Compound	Space group	System	Functional	Result
hexagonal close-packed nickel	-	(10$\bar{1}$1) surface plane, 9.4-Å-thick slab	PBEsol	⟨d$_{NN}$⟩ 2.417 Å; slab thickness between the outermost nuclei 7.692 Å; minimum nearest-neighbour distance 2.398 Å
Na$_2$ScAgCl$_6$	#146	$\mathrm{V_{Na}}^{0}$ (site 2 of 2), calculated in a cell of 30 atoms	r²SCAN	total spin moment m$_s$ of the cell 1 μB; max. atomic spin moment m$_s$ 0.253 μB
InAl3P2As2	Cm	(010) surface, 8.0 Å film	HSE06	calculated E$_g$^dir 2.265 eV
Ta$_3$W$_3$Mo$_2$	#38	$\mathrm{V_{Ta}}^{0}$ (next to 2 Mo, 2 Ta and 4 W), 32 atoms per supercell, pure elements as reference	PBEsol	formation energy 4.43 eV